scalar-relativistic Hartree-Fock gives an isolated neutral Ca–Cd atom pair (lowest-energy state found, with respect to the isolated atoms) (remark: not checked against measurements) an E_int at R = 0.25 Å of 9958.8 eV, an E_int at R = 0.3 Å of 6620.4 eV, an E_int at R = 0.35 Å of 4458.3 eV, an E_int at R = 0.4 Å of 3129.9 eV, an E_int at R = 0.45 Å of 2269.1 eV and an E_int at R = 0.5 Å of 1688.5 eV.

transition-state theory on optB88-vdW//r²SCAN+rVV10 gives the reaction iPrOH → C3H7O* + H* (by C-H scission, on the surface's metal atoms; iPrOH = isopropanol) on TiN(100) (clean surface) (surface cell area 1.16 nm², p = 10 Pa) (remark: r2SCAN+rVV10 missed its lab check on sticking probabilities; assumes that the H is carried off; its electronic state is in doubt; with estimated vibrations) a log10 of the site-normalised net rate (s⁻¹) at 150 °C, parallel reactions not considered of -9.7, a log10 of the site-normalised net rate (s⁻¹) at 250 °C, parallel reactions not considered of -7.8, a log10 of the site-normalised net rate (s⁻¹) at 350 °C, parallel reactions not considered of -6.5 and a log10 of the site-normalised net rate (s⁻¹) at 450 °C, parallel reactions not considered of -5.5.

rev-vdW-DF2//r²SCAN+rVV10 predicts that the etch step *AlCl + *O + HF(g) + H2O(g) → *AlCl-F + *O-H + H2O(g) (HF splitting its H-F bond over AlCl and O, with H2O as the proton's relay) on surface-chlorinated α-Al2O3(0001) with terminal Cl and bridging OH coverages of 5.1 and 5.1 nm⁻², respectively (1.37 nm² surface cell) (remark: not checked against measurements; a barrierless path may exist; a higher saddle may lie on the way; the saddle covers only a later part of the step) has an activation energy relative to the start of the reaction path of 0.64 eV, a transition state energy ETS referenced to the free reactants of -0.97 eV and a max(E_later − E_earlier) over all pairs of states on the reaction pathway, desorption included of 1.07 eV.

harmonic transition-state theory on rev-vdW-DF2 gives the reaction Ti(N(CH3)2)4* → Ti(N(CH3)2)3* + N(CH3)2* on Si-terminated C49-TiSi2(021) (axes a < c < b) (remark: this method missed its lab check on barriers) a lg(k_fwd/s⁻¹) at 200 °C of 9.0, a lg(k_fwd/s⁻¹) at 300 °C of 9.7, a lg(k_fwd/s⁻¹) at 400 °C of 10.2, a log₁₀(k_−1/s⁻¹), reverse step, per site with θ = 1 for each reacting adsorbate, T = 300 °C of -1.1 and a reactive sticking coefficient at 300 °C (log10) of -0.1.

r²SCAN + Boltzmann transport predicts that β-AlLi (remark: this method missed its lab check) has a carrier mean free path of the electrons at 295 K, as the ρλ product over the electron-phonon resistivity of 10.9 nm and a current-weighted electron MFP at 295 K of 14.2 nm.

DFT-r2SCAN predicts that Al/Nb co-doped tetragonal HfO2 (P42/nmc) with 6.25% Al and 6.25% Nb on the cation sites (epitaxially strained to the (001) plane of the polar phase at -2% biaxial strain, in its own lowest-energy orientation, single Hf28Al2Nb2O64 SQS) (remark: not checked against measurements; the tetragonal cell is distorted, and is tetragonal only on average) has a ⟨ε∞⟩ of 4.67.

ωB97X-D3(BJ) predicts that gaseous ZnCl(OMe) (name: chloro(methoxo)zinc) has a Hirshfeld atomic charge of Zn of 0.61 e, a Hirshfeld atomic charge of Cl of -0.29 e and a sum of Hirshfeld atomic charges over the OCH3 ligand of -0.32 e.

ωB97M-V//ωB97X-D3(BJ) gives the gas-phase dissociation MgCp(NCO)⁻ → MgCp + NCO⁻ (remark: not checked against measurements) an energy of dissociation at 0 K of 1.72 eV.

HSE06-D3//r²SCAN+rVV10 predicts that Al(iBu)3 adsorbed on α-cristobalite SiO2(101) with 4.9 single silanols per nm² (intact molecule, surface coverage 0.61 nm^-2) (remark: the same calculation in r2SCAN+rVV10 missed its lab check) has an electronic adsorption energy ΔE_ads, exothermic negative of -1.51 eV.

r²SCAN molecular dynamics predicts that one impact of a neutral 14.3 eV Xe atom on bare Pt(111) (incident at 45° from the normal, on a line that passes 1.84 Å from Pt at the top and 1.91 Å from Pt at the top, slab at 0 K, depths below the host's highest atom, negative above it) (remark: one trajectory, not a mean) has a projectile depth in the 1.3 fs snapshot of -4.30 Å, a projectile depth in the 16.5 fs snapshot of -3.80 Å, a projectile depth in the 30.6 fs snapshot of -3.34 Å, a projectile depth in the 44.8 fs snapshot of -2.88 Å, a projectile depth in the 59 fs snapshot of -2.42 Å and a projectile depth in the 73.8 fs snapshot of -1.99 Å.

LAK gives CaCd2 (Imma) (r2SCAN structure, axes a < b < c) a ballistic conductance per unit area across the (111) plane of 0.506 ×10¹⁵ S/m².

rev-vdW-DF2 predicts that the reaction H2O* + I* → HI* + OH* on the Mo(321) surface has a dTS(O-H), breaking bond of 1.64 Å, a H-I bond length in the transition state (forming bond) of 1.75 Å, a magnitude of the imaginary frequency at the transition state in the rigid-slab approximation of 386 1/cm, a net atomic Bader charges summed over the adsorbate in the transition state of -0.60 e and a ZPE correction to Ea,fwd of -0.14 eV.

ωB97X-D3(BJ) gives the transition state of the gas-phase silylation CoCp(CO)2 + SiH4 → Co(SiH3)(CO)2 + CpH (triplet pathway) a bond-forming H···C distance of 1.47 Å and a MBO of the forming H–C bond of 0.38.

r²SCAN+rVV10 predicts that the reaction Si-N + H2 → Si-H + H-N of one molecule with one Si-N bond in Si2N2O (amorphous) (at one 1.69 Å bond picked as typical, with the attacked Si bonded to 1 O and 3 N, and the leaving N to 3 Si at angles of 90° and 156° to the bond, in the product) (remark: a learned potential made the glass; the attacked bond doesn't fully break) has a q_Bader(attacked Si) of 3.05 e, a partial charge (Bader) on the leaving N of -2.08 e, a q_Bader(attacking H of the molecule) of -0.68 e and a Bader charge of the transferred hydrogen of 0.48 e.

PW6B95-D3(BJ)//ωB97X-D3(BJ) gives WCl5 + HI → WCl4I + HCl (gas-phase protonolysis) (remark: the same calculation in ωB97M-V missed its lab check on transition metals' reaction enthalpies; strong spin-orbit coupling is left out) a ΔH of reaction at 298 K of -7.8 kJ/mol.

LAK + Landauer transport gives interstitial H at the asymmetric 52.2° grain boundary (3 -4 0)/(2 -11 10) (Σ75) in fcc Cu (site ranked 3 of 151 from the most stable by a learned potential, 1.04 solute atoms per nm²) (remark: the same calculation in r2SCAN missed its lab check on pure metals' clean boundaries; may depend on the cell's size; may not be converged) a ΔRA relative to the clean boundary of 0.003 fΩ m², an AR of 0.205 fΩ m², a mean electron reflection probability of 19.3 % and a conductance per area from the Landauer formula of 0.9413 ×10¹⁵ S/m².

DFT-r2SCAN gives a stack of monoclinic ZrO2(010) between TiN(001) electrodes (heterointerface 2) (remark: one small model of the interface; the same calculation in HSE06 failed its lab check on electron barriers) a barrier for holes between the metal Fermi level and the oxide valence band edge of 3.80 eV.

scalar-relativistic Hartree-Fock gives an isolated neutral Li–Si atom pair (lowest-energy state found, with respect to the isolated atoms) (remark: not checked against measurements) an E_int at R = 0.25 Å of 699.9 eV, an E_int at R = 0.3 Å of 503.7 eV, an E_int at R = 0.35 Å of 374.5 eV, an E_int at R = 0.4 Å of 279.6 eV, an E_int at R = 0.45 Å of 209.7 eV and an E_int at R = 0.5 Å of 158.3 eV.

r²SCAN+rVV10//rev-vdW-DF2 predicts that the reaction NH2* → NH* + H* on Si-terminated NbSi2(10-12) (remark: the same calculation in rev-vdW-DF2 missed its lab check; the surface itself rearranges) has a barrier height from the adsorbed reactant to the transition state of 1.47 eV.

LAK + defect scattering theory gives off-center Cl on Zr's site in ZrAl (Cmcm) (remark: not checked against measurements) an isotropic average of the dilute-limit defect resistivity per at.% of 41.5 μΩ cm per at.%.

DFT-r2SCAN gives a Zn atom (bonded to 4 O; 3.06 Å from the defect) at an O vacancy holding one H (charge -1; as H on metal; the missing O was bonded to 2 Ga and 1 Zn; nearest metals Ga at 1.8 Å, Ga at 1.9 Å, Zn at 2.4 Å, Zn at 3.1 Å and Zn at 3.3 Å) in a-InGaZnO4 at a low density of 5.24 g/cm³ (remark: such values missed their lab check; a learned potential made the glass; metals trap two of the electrons, and in HSE06 such forms are almost never as stable as charge +1) a ⁶⁷Zn NMR quadrupolar coupling parameter C_Q of 14.8 MHz and a η (EFG) of 0.88.

RPBE//r²SCAN+rVV10 gives the etch step (*Si)2SiBr2 + Br(g) → (*Si)SiBr3 + *Si• (Br• breaking the Si-Si back bond; once the site has reacted with 1 Br2) on Si(100)-(2×1), with one Br on each dimer atom (1.18 nm² cell) (remark: not checked against measurements; includes the strain of a crowded layer; its electronic state is in doubt; one ligand starts as a bridge to another atom; other bonds change too; without the halogen atom's spin-orbit coupling) an adsorption energy of the reactant in the initial state, negative when bound of -0.15 eV.

ωB97M-V//ωB97X-D3(BJ) predicts that the gas-phase dissociation ZnMeI⁻ → ZnI + CH3⁻ (remark: not checked against measurements) has an energy of dissociation at 0 K of 3.41 eV.

scalar-relativistic CCSD(T) gives an isolated neutral Na–Rh atom pair (spin treatment: unrestricted, state: lowest found) (remark: unlike r2SCAN's) a number of spin-up minus spin-down electrons with the atoms 0.25 Å apart of 0.00.

HSE06 (partly with r²SCAN force constants) + T-matrix and Boltzmann transport predicts that Ba on Mg's site in MgO (Fm-3m) (neutral, 1e20 defects/cm³) (remark: the same calculation in r2SCAN missed its lab check) has a mean inverse phonon lifetime at 2 THz from defect-induced force-constant changes alone of 0.65 ns⁻¹, a mean inverse phonon lifetime at 3 THz from defect-induced force-constant changes alone of 4.2 ns⁻¹, a mean inverse phonon lifetime at 4 THz from defect-induced force-constant changes alone of 23 ns⁻¹, a mean inverse phonon lifetime at 6 THz from defect-induced force-constant changes alone of 210 ns⁻¹, a mean inverse phonon lifetime at 8 THz from defect-induced force-constant changes alone of 200 ns⁻¹ and a mean inverse phonon lifetime at 12 THz from defect-induced force-constant changes alone of 250 ns⁻¹.

ωB97M-V//ωB97X-D3(BJ) predicts that gaseous AuCl (name: gold monochloride) (remark: not checked against measurements) has a vertical first electron affinity of 1.89 eV, an electron affinity E(optimized neutral) − E(optimized anion) of 2.02 eV and an anion vertical detachment energy of 2.22 eV.

r²SCAN+rVV10 predicts that a single Al adatom on freestanding graphene with a trivacancy (V3) (remark: not checked against measurements; leaving the opening costs more) has an energy barrier for passing through the monolayer from the landing site of 0.10 eV.

LAK with a full core hole on r²SCAN geometries predicts that an O atom (neighbours Zn at 1.84 Å (which has 4 O), Zn at 1.97 Å (4 O), In at 2.05 Å (5 O)) in amorphous indium gallium zinc oxide with an atomic ratio of In:Ga:Zn = 1:1:4 (pristine, quenched model 3, 1 eV broadening, energies calibrated against the measured ZnO peak) (remark: not checked against measurements; a learned potential made the glass) has an O K-edge absorption cross section at the 1st of 4 peaks of 0.72 Mb, an O K-edge XANES peak height (absolute cross section, 2nd of 4 peaks) of 0.80 Mb, an O K-edge XANES peak cross-section (peak 3 of 4) of 0.63 Mb and an O K-edge absorption cross section at the 4th of 4 peaks of 0.40 Mb.

DFT-HSE06 predicts that gadolinium and fluorine co-doped monoclinic Hf0.5Zr0.5O2 (P21/c) with cation-site and anion-site dopant fractions of 3.12% and 1.56% respectively (cell and ions relaxed to zero stress, single Zr16Hf15GdO63F SQS cell) has a mean static dielectric constant at fixed strain of 18.1, a lowest principal low-frequency permittivity at constant strain, electronic plus ionic of 15.2, a second-largest principal static permittivity at constant strain of 18.7 and a highest principal static relative permittivity at constant strain of 20.3.

r²SCAN+rVV10//rev-vdW-DF2 predicts that Ta(CH3O)(NH)* + H* → Ta(NH)* + CH3OH* on the N-terminated ε-TaN(10-11) surface (remark: the same calculation in rev-vdW-DF2 missed its lab check; only an estimate, as no saddle converged) has an Ea relative to separately adsorbed reactants of 2.78 eV.

RPBE ΔSCF on r²SCAN+rVV10 geometries predicts that a C atom (bonded to 3 H and C; one of 2 alike) of intact adsorbed iPrOH on pristine Ru(0001) (surface coverage 0.99 nm⁻²) has a C 1s binding energy (referenced to the Fermi level, calibrated to one measured line) of 284.66 eV.

DFT-r2SCAN predicts that the recoil ejection of NH from the surface of β-Si3N4(0001) covered with OH (6.0 nm⁻²) and NH (6.0 nm⁻²) (center-of-mass impulse on NH along the outward normal, with its N atom 1.35 Å below the highest atom and 2 N-Si bonds to the substrate, cell area 1.50 nm², T = 0 K) (remark: not checked against measurements) has an unrelaxed binding energy of NH (cost of removal as a neutral unit, all atoms fixed) of 7.55 eV.